crystal; system; functional; remark; mean Z* of Hf [e]; mean Z* of O [e]; mean Z* of S [e]
P42/nmc HfO2 with S replacing 6.25% of the anions; fully relaxed Hf32O60S4 supercell; r2SCAN+rVV10; the tetragonal cell is distorted, and is tetragonal only on average; 5.21; -2.65; -1.91
polar orthorhombic (Pca21) HfO2 with S on 3.12% of the anion sites; fully relaxed Hf32O62S2 supercell; r2SCAN+rVV10; -; 5.21; -2.63; -1.89